When a sheet of monoclinic InSe (C2/m) (4 layers) is calculated with DFT (r2SCAN), the hole mass (harmonic mean over directions) is 0.942 m_e.

When a sheet of CeZrO2S2 (R3m) (1 layer) is calculated with DFT (LDA) (remark: doubtful), the hole mass (harmonic mean over directions) is 0.664 m_e.

When bismuthinite (Bi2S3) (No. 62) is calculated with DFT (LDA), the hole mass (harmonic mean over directions) is 1.269 m_e.

When MoSeTe (P63mc) is calculated with DFT (LDA), the hole mass (harmonic mean over directions) is 1.129 m_e, the shear modulus (Hill average) is 39.85 GPa, the Young's modulus (Hill average) is 95.09 GPa, the elastic constant C11 is 168.7 GPa and the elastic constant C12 is 38.40 GPa.

When Ba3Mg2ZnB3O9F3 (R3) is calculated with vdW-DF-cx, the hole mass (harmonic mean over directions) is 2.277 m_e.

We ran DFT-PBEsol on Ga6AlInO12 (P1) and found that its hole mass (harmonic mean over directions) is 3.645 m_e.

We ran PBE+D3(BJ) on monoclinic ordered Sn0.5Ge0.5SeS (No. 10) (remark: doubtful: the gap is so narrow that the bands may be inverted) and found that its hole mass (harmonic mean over directions) is 0.878 m_e.

When triclinic Al2PO5 (No. 2) is calculated with DFT (r2SCAN) (remark: doubtful), the hole mass (harmonic mean over directions) is 4.998 m_e.

When monoclinic ordered Ge0.5Si0.5O2 (No. 5) is calculated with PW91, the hole mass (harmonic mean over directions) is 3.040 m_e.

When monoclinic Cs4SnPb3I12 (No. 6) is calculated with DFT-PBE (remark: doubtful), the hole mass (harmonic mean over directions) is 2.198 m_e.

We ran PBE+D3(BJ) on monoclinic ordered BeCd0.5Zn0.5Se2 (No. 8) and found that its hole mass (harmonic mean over directions) is 0.368 m_e.

When tetragonal ordered AgAl0.5Ga0.5Se2 (No. 82) is calculated with DFT-PBEsol, the hole mass (harmonic mean over directions) is 0.214 m_e, the shear modulus (Hill average) is 18.33 GPa, the Young's modulus (Hill average) is 50.02 GPa, the highest zone-centre vibration of the computed cell is 341.6 cm⁻¹, the energy of mixing from AgGaSe2 and AgAlSe2 in the I-42d structure is 1.470 meV/atom and the Poisson's ratio (Hill average) is 0.364.

When monoclinic La4ScAlLu2O12 (No. 8) is calculated with DFT-PBEsol (remark: doubtful), the hole mass (harmonic mean over directions) is 3.362 m_e.

When rhombohedral AsSbI6 (No. 146) is calculated with PBE+D3(BJ), the hole mass (harmonic mean over directions) is 0.931 m_e.

When a 2D slab of hexagonal SnO2 (No. 186) (5 monolayers) is calculated with r2SCAN+D3(BJ) (remark: doubtful), the hole mass (harmonic mean over directions) is 6.975 m_e.

When a 2D slab of monoclinic ordered Hf0.5Zr0.5Se2 (No. 12) (2 monolayers) is calculated with GLLB-SC, the hole mass (harmonic mean over directions) is 0.217 m_e.